DFT results

formula	space group	system	functional	remark	result
WTe2	-	free-standing 2D crystal, +1% biaxial strain in its plane	PET-OMAD-S (machine-learned potential)	-	lowest q = 0 optical phonon frequency ν_opt (minus sign if imaginary) 118.9 cm⁻¹
Li2GaAlO4	C2/m	-	HSE06@PBE	-	theoretical VBM–CBM gap 6.58 eV
Ag2AuSn	F-43m	-	PET-MAD-S 1.6 (machine-learned potential)	-	E_f 0.03 eV per atom
ordered Ge0.75Si0.25	P3m1	+2.4% uniaxial strain along [1-100]	B3LYP	doubtful: the step to a band edge, which was taken from another method's bands, may not hold here	theoretical VBM–CBM gap 0.00 eV
ordered Ge0.5Si0.5N	R3m	+2% biaxial strain in the (0001) plane, other dimensions held	PBE+D3(BJ)	-	average nearest-neighbour interatomic distance 1.833 angstrom; minimum distance from Ge to its nearest neighbors 2.032 angstrom; maximum distance from Ge to its first-shell neighbors 2.032 angstrom
Zr3HfO8	I-42m	on the lattice of Zr3GeO8	DFT-PBE	-	average nearest-neighbour interatomic distance 2.061 angstrom
ordered In0.75Al0.25N	Pm	+3% biaxial strain in the (001) plane	GFN1-xTB (tight binding)	-	volume 16.6 Å3/atom
Ga2InAl2N5	R3m	-2% biaxial strain in the (0001) plane	DFT-PBE	-	elastic strain energy 14.07 meV atom⁻¹; avg. in-plane stress (+ = tension) -11.74 GPa
Ti3NiSi4	Pm	-	MACE-MPA-0 (machine-learned potential)	-	volume 14.0 Å3/atom
NbWGe2Si2	Amm2	-	DFT-r2SCAN	-	E_f -0.20 eV per atom
wurtzite BN	-	+1.6% biaxial strain in the (11-20) plane	PET-OMAD-S (machine-learned potential)	-	elastic strain energy 8.613 meV atom⁻¹; avg. in-plane stress (+ = tension) 14.27 GPa
B2NP	Pmm2	at 1.5 GPa	rev-vdW-DF2	-	maximum distance from B to its first-shell neighbors 1.552 angstrom; relative volume variation -4.616 %
GeSi2	I-4m2	+1% uniaxial strain along [001]	Tersoff (force field)	-	lowest q = 0 optical phonon frequency ν_opt (minus sign if imaginary) 150.4 cm⁻¹
NaLaZr2O6	Imm2	-	AM05	-	theoretical Eg (direct) 3.787 eV
InGaS3	Cm	-0.75% biaxial strain in the (010) plane	DFT (LDA)	-	a 15.42 angstrom; cell length b 3.736 angstrom; c lattice constant 7.167 angstrom; crystallographic density Dx 4.619 g/cm^3; average nearest-neighbour interatomic distance 2.373 angstrom; minimum distance from S to its nearest neighbors 2.281 angstrom
PtNi3SiGe3	Pm	-2.4% biaxial strain in the (001) plane	PET-OMat-S (machine-learned potential)	-	volume 13.9 Å3/atom